We ran rev-vdW-DF2 on Cu2P7 (C2/m) and found that its shortest Cu-P distance is 2.258 Å and its shortest P-P distance is 2.196 Å.